Computed values

Calculations on Ba2PbSnSe3S (space group Pm) (-1% uniaxial strain along [001]) with PBEsol (remark: doubtful) yield a shortest distance from Se to its first shell of neighbours of 2.931 Å.